{"compound": "Sc3Pd2Zn3", "space_group": "P-62m, No. 189", "system": "neutral native Pd interstitial (Pd_i), 24-atom cell, from the pure elements", "method": "HSE06 hybrid DFT", "remark": "doubtful: it includes the strain energy of another functional's geometry", "E_f [eV]": -1.6}
{"compound": "Be3Nb", "space_group": "R-3m, No. 166", "system": "neutral missing Be atom (v_Be) (site 3 of 3), 48-atom cell, Nb-rich", "method": "PET-MAD-S 1.6 (machine-learned potential)", "E_f [eV]": 1.9}
{"compound": "chalcopyrite CuGaTe2", "system": "Ge atom occupying a Cu lattice site (Ge_Cu), 1 in 16", "method": "PET-OMat-S+D3(BJ) (machine-learned potential)", "substitutional energy [eV]": 1.5}
{"compound": "BaAgBi", "space_group": "P-6m2, No. 187", "system": "neutral missing Ag atom (v_Ag), 24-atom cell, from the pure elements", "method": "HSE06 hybrid DFT", "remark": "doubtful: it includes the strain energy of another functional's geometry", "E_f [eV]": 0.7}
{"compound": "(010) Y2IrNi surface", "space_group": "P2_1/m, No. 11", "system": "6.1 Å film", "method": "r2SCAN+rVV10", "WF [eV]": 3.6}
{"compound": "RbICl6", "space_group": "R-3m, No. 166", "method": "DD-RSH-CAM", "photon energy at which the absorption coefficient reaches 10 μm⁻¹ [eV]": 4.106, "spectral reflectance at 589 nm [%]": 13.00, "refractive index at 589 nm": 2.128, "optical constant k at λ = 589 nm": 0.000, "refractive index at 193 nm": 1.634, "optical constant k at λ = 193 nm": 1.808}
{"compound": "(100) AgInSe2 surface", "space_group": "Pna2_1, No. 33", "system": "3.7 Å film", "method": "r2SCAN+rVV10", "VBM depth below vacuum [eV]": 5.9}
{"compound": "AlB2", "system": "(10-11) film, about 10 Å thick", "method": "sX-LDA", "mean density of states in a window of roughly ±0.2 eV centred on EF [states/eV per atom]": 0.086}
{"compound": "(010) Ti2Ta4Nb surface", "space_group": "P-1, No. 2", "system": "6.1 Å film", "method": "HSE06 hybrid DFT", "WF [eV]": 3.9}
{"compound": "Ba2Pd4As2BiSb", "space_group": "Cmcm, No. 63", "method": "MS-PBEl", "mean density of states in a window of roughly ±0.4 eV centred on EF [states/eV per atom]": 0.422}
{"compound": "Cs2RbScF6", "space_group": "Fm-3m", "system": "(110) surface, 6.6 Å film", "method": "HISS+SOC", "VBM depth below vacuum [eV]": 9.1}
{"compound": "ZrTiTe2Se2", "space_group": "P2/m, No. 10", "method": "r2SCAN+D3(BJ)", "atomic volume [Å^3/atom]": 26}